Calculated properties

| Compound | Space group | Case | Method | Remark | Result |
|---|---|---|---|---|---|
| (Li, Nb)-codoped w-GaN with Li on 8.33% and Nb on 8.33% of cation sites | - | zero pressure, one Ga₄₀Li₄Nb₄N₄₈ SQS | HSE06 on r2SCAN+rVV10 geometries | this method missed its lab check | calculated E_g (counting any defect levels) 1.76 eV |
| Rh (223) | Fm3̄m | unreconstructed (111) vicinal | LDA on rescaled PBEsol geometries | not checked against measurements | surface energy per unit area 2.90 J m⁻² |
| SiO₂(101) surface in the α-cristobalite phase with a silanol number of 4.9 OH/nm² (single silanols) | - | etch step (*O)3SiF + CHF3(g) → (*O)2SiF2 + *OCHF2 (CHF3 breaking the Si-O back bond), 1.63 nm² surface cell | r2SCAN+rVV10 | - | length of the newly formed Si–F bond in the product 1.56 Å; length of the newly formed O–C bond in the product 1.38 Å |
| gas-phase electron-impact dissociative ionization B(SiH₃)₃ + e⁻ → SiH₃⁺ + B(SiH₃)₂ + 2e⁻ | - | - | B2GP-PLYP-D3(BJ)//ωB97X-D3(BJ) | not checked against measurements | thermochemical threshold E_th(0 K) 11.46 eV |